zinc-blende InP [F-43m], Si on In's site next to a vacancy of P, charge 0, atom: In with 3 P at 2.61 to 2.68 Å and 1 In at 3.04 Å, 2.0 Å from the defect by PBEsol ΔSCF on r2SCAN geometries (remark: such values missed their lab check, which had only other elements; one k-point can split like atoms by about 0.3 eV) -> binding-energy shift of the In 3d photoemission peak from its position in the defect-free material -0.17 eV
thermal ALD of ruthenium films on Ru(10-15) from the cyclohexadiene complex Ru(chd)(CO)3 with NH3 as the second reactant, doses: 10 Pa for 2 s then 100 Pa for 10 s, with 5 s purges, chd: 1,3-cyclohexadiene by a mean-field microkinetic model on optB88-vdW//rev-vdW-DF2 (worse than guessing on published processes) (remark: this model missed its lab check; every site acts as a step edge in the model; the precursor already loosens a ligand as it lands; the model has no sink for the precursor's carbon, so any that stays limits growth; no growth of Ru; that may be false, as this functional puts deposition too far uphill) -> net areal density of Ru atoms added per cycle at 100 °C 0.014 atoms/nm²
extra Ag atom in phosphosilicate glass with one P to eight Si, q = +1, mean over supercells by DD-PBE0 on r2SCAN geometries (remark: not checked against measurements; the glass is a bond-switching model) -> diffusion barrier for 10 Å of travel starting at the global-minimum site 1.10 eV
Al7BN8 [Cm], Cr-on-B substitution (Cr(B)), alloy with ordered site occupancies by DD-RSH-CAM -> nearest-neighbour Cr–N distance, charge state -2 2.19 Å, off-center displacement of Cr (charge state -2) 0.08 Å, nearest-neighbour Cr–N distance, charge state -3 2.06 Å, off-center displacement of Cr (charge state -3) 0.14 Å
elementary step CH3CHCH3* + * → CH3CCH3* + H* on NiAl(100) with Al termination by rev-vdW-DF2 (remark: this method missed its lab check) -> activation energy from the adsorbed reactant 1.21 eV
the gas-phase dissociative electron attachment e⁻ + ScCl2(NMe2) → ScCl2⁻ + NMe2 by PBE0-D3(BJ)//ωB97X-D3(BJ) (remark: not checked against measurements) -> thermochemical onset at 0 K 2.38 eV
HF-mediated Si–O bond scission in the SiO2 model cluster Si(OH)2F-OSi(OH)3 in water, with 6 extra explicit water molecules and 1 M etchant, via an associative route by ωB97M-V/C-PCM//B3LYP-D4 (remark: this method missed its lab check) -> Gibbs free energy of the product complex relative to the separated reactants at 25 °C 16.8 kJ/mol
Zr-O bond breaking by HF2⁻(aq) in ZrO2 modeled as a Zr(OH)F2-OZr(OH)3 cluster, 3 additional explicit waters, etchant concentration 1 mol L⁻¹, via initial coordination of the entering ligand to the metal, not the lowest route located by LC-ωPBE-D3(BJ)/SMD//B3LYP-D4 (remark: this method missed its lab check; the metal has fewer neighbors than in many solids, so may react far more easily than its film; the metal may hold too few waters; ωB97M-V's barriers on metals are below measured ones; forms with a further bridge, which can be much lower, were left out) -> Gibbs energy of activation at 25 °C taken as the largest increase from the reactants or any preceding minimum 48.2 kJ/mol
Al8SbAs7 [F-43m], Rh on Al's site, an ordered alloy, on the 16e site with 3 As + 1 Sb neighbours at a mean 2.49 Å, in the growth that favours it most, with chemical potentials relative to the elements of -1.79 eV for Rh and -0.54 eV for Al by r2SCAN with HSE06 band edges (remark: not checked against measurements) -> formation energy with the Fermi level at midgap 3.37 eV
corundum (Al2O3), Hf–H defect pair (Hf(Al)–H(i)), charge +1, spin 1/2, about C1 symmetry, nucleus: O with 1 H at 1.78 Å and 4 Al at 1.89 to 2.01 Å, 1.78 Å from the atom with the most spin by DFT-HSE06 (remark: this charge is never the stable one) -> Fermi contact hyperfine coupling a_iso of ¹⁷O -56.9 MHz, ¹⁷O anisotropic hfi parameter (A∥ − a)/2 -18.9 MHz, ¹⁷O C_Q 1.61 MHz, electric field gradient asymmetry parameter 0.36, spin density integrated over the atom's Voronoi cell 0.107 electrons, net s-electron spin within the atom's projector augmented-wave sphere 0.007 electrons
bare Ni(111), ordered monolayer of the phosphonic acid C10H6F17O3P (R-PO(OH)2 → RPO3H* + ½ H2, R = 1H,1H,2H,2H-perfluorodecyl), 2.4 molecules per nm², 1 per cell by rev-vdW-DF2 (remark: this kind of calculation missed its lab check; such changes were mostly too negative) -> ΔΦ 0.18 eV
the aqueous cleavage of the Ge-Ge bond of GeH2(OH)-GeH3 (a cluster model of germanium) by NH2O⁻, 3 further explicit waters, etchant at 1 mol/L, associative path by r2SCAN-D4/SMD//B3LYP-D4 (remark: this method missed its lab check; the change with temperature is unreliable; ωB97M-V's barriers for Ge and SiGe are far above those from measured etch rates) -> log10 k (Eyring, per bond, k in s⁻¹, 80 °C, 1 M etchant) 1.8